Calculated properties

lithium orthoantimonate (P2/c, monoclinic) / r2SCAN+rVV10 / ΔH$_{f}$ -2.07 eV atom⁻¹
Zr4NbC5 (C2/m) / r²SCAN / ΔH$_{f}$ -0.94 eV atom⁻¹